Co3SmB2 (space group P6/mmm) / r2SCAN (remark: The state that began with all its spins parallel has moments of quite other sizes, and lies 20 meV per spin above this order in r2SCAN, which is far less than in the model. So its spins don't follow the model, and none of these values can be relied on) / Curie-Weiss temperature Θ_CW (4f moments not included) -18 K
CoSmSi (space group P4/nmm) / r2SCAN (remark: The state that began with all its spins parallel has moments of quite other sizes, and lies 13 meV per spin above this order in r2SCAN, which is far less than in the model. So its spins don't follow the model, and none of these values can be relied on) / Curie-Weiss temperature Θ_CW (4f moments not included) -129 K
Ru3ErBa4O12 (space group Cm) / r2SCAN / Curie-Weiss temperature Θ_CW (4f moments not included) -349 K
CoHoGe (space group Pnma) / r2SCAN / Curie-Weiss temperature Θ_CW (4f moments not included) -172 K
Tb2Co2Al (space group Immm) / r2SCAN / Curie-Weiss temperature Θ_CW (4f moments not included) 441 K / spin-wave velocity v_sw (maximum) 36 km s⁻¹